Calculated properties

Crystal & Symmetry & System & Theory & Result \\
\hline
Ni2RhHf & No. 123 & Mn-on-Rh substitution (Mn_Rh), substitution level 1/8 & r²SCAN & length of lattice vector a 3.773 Å; unit cell dimension c 3.795 Å; average bond length at the dopant site (12 nearest neighbors) 2.668 Å; ΔV/V (per-atom volumes) 0.070 % \\
Zr2Ge & I4/mcm & - & r²SCAN & length of lattice vector a 6.675 Å; unit cell dimension c 5.393 Å; crystal density 7.051 g/cm3; average nearest-neighbor distance 2.805 Å; minimum distance between any two atoms 2.696 Å \\